HSE06 run on Zn_Hf defect near the interface between amorphous HfO2 and the amorphous InGa3Zn2O8 beneath it, site in the amorphous HfO2 film, 2.5 Å off interface 2, CN = 6 (O) (remark: one site in one model) finished: net magnetic moment (spin only) in charge state -2 = 0.00 μ_B, shortest bond distance from the Zn atom, to a neighbouring O, charge state -2 = 1.919 Å, IAO partial charge on Zn (charge state -2) = 1.51 e
r²SCAN+rVV10 run on hydroxylated monoclinic HfO2(-111), with 2.3 terminal OH and 2.3 bridging OH per nm², C atom (in C8H10O2Ru; bonded to 3 H and C; one of 2 alike) of the adsorbed product of the step Ru(dmbd)(CO)3 → Ru(dmbd)(CO)2* + CO (dmbd = 2,3-dimethylbutadiene), coverage 0.76 per nm² (remark: the product may have lower forms) finished: C-H bond distance = 1.09 Å, C-C bond distance = 1.50 Å, vertical distance above the highest heavy atom of the adsorbate-free surface = 1.9 Å
G0W0@ωB97X-D3(BJ)//ωB97X-D3(BJ) run on gaseous GeH2(PH3), name: dihydrido(phosphine)germanium finished: ionization energy of occupied level 1, counted from the highest, degenerate levels grouped = 8.3 eV, ionization energy of occupied level 2, counted from the highest, degenerate levels grouped = 10.8 eV, ionization energy of occupied level 3, counted from the highest, degenerate levels grouped = 11.3 eV, ionization energy of occupied level 4, counted from the highest, degenerate levels grouped = 15.0 eV, ionization energy of occupied level 5, counted from the highest, degenerate levels grouped = 16.8 eV
RPBE run on W at the Rh(111)/TaN(0001) coincidence interface with Ta-terminated WC-type TaN, A = 1.00 nm² per solute, coincidence lattice of 16:13 surface meshes, azimuthal rotation 13.9°, TaN strained by 1.5% and 1.5% (remark: the same calculation in r2SCAN missed its lab check; an idealized interface, with no sites tried inside the TaN; the conductor would break within itself first) finished: Rice-Wang embrittlement energy per solute atom, signed negative for embrittlers and positive for cohesion enhancers, solute ending up on the Rh fracture surface = -0.47 eV
PBEsol on rescaled r²SCAN geometries run on Ta2N (P-3m1), unsupported (10-10) film with a thickness of 1.24 nm, made, 14-atomic-layer slab with two Ta-terminated surfaces, each cleaved 0.89 Å above the underlying Ta layer (remark: functionals differ widely on its moments) finished: g(E_F), electronic density of states per atom at the Fermi level = 0.790 states/(eV atom)
r2SCAN run on zinc-blende InP, complex formed by a Sn-for-In substitution and antisite P on the In sublattice, charge +1, Cs symmetry, local vibrational mode: the highest of 11 finished: KE(defect P)/KE(mode) = 0.52, fraction of the mode's kinetic energy on one P atom 2.26 Å from the defect P (largest among 3 such atoms) = 0.26, mode kinetic energy fraction on the 2nd largest contributor of the 3 P neighbors 2.26 Å from the defect's P = 0.14, proportion of the mode's vibrational kinetic energy localized on one P neighbor 2.26 Å from the P of the defect (3rd highest of 3 such neighbors) = 0.05, angle of the mode eigenvector to a ⟨110⟩ axis at the defect's phosphorus atom = 16 degrees
a mean-field microkinetic model on optB88-vdW//rev-vdW-DF2 (worse than guessing on published processes) run on Ti5Si3 film grown by thermal ALD from sequential Ti(C6H6)2 and SiH2Cl2 exposures, in that order, on Si/Ti-terminated Ti5Si3(0001), doses: 10 Pa for 2 s then 100 Pa for 10 s, with 5 s purges (remark: this model missed its lab check; growth from the precursor alone may be false; the model has no sink for the precursor's carbon, so any that stays limits growth; some by-products' volatility is assumed; no growth of Ti5Si3, with solid TiCl3 favoured; that may be false, as this functional puts deposition too far uphill; the lack of growth may be false, as a ligand can't leave in the model) finished: net areal density of Si atoms added per cycle at 100 °C = 0.00 atoms/nm², net areal density of Ti atoms added per cycle at 100 °C = 0.00 atoms/nm²
ωB97M-V//ωB97X-D3(BJ) run on gas-phase dissociative ionization e⁻ + Sb(SiMe3)Cl2 → SbCl2 + SiMe3⁺ + 2 e⁻ (remark: not checked against measurements) finished: thermochemical threshold at 0 K = 8.65 eV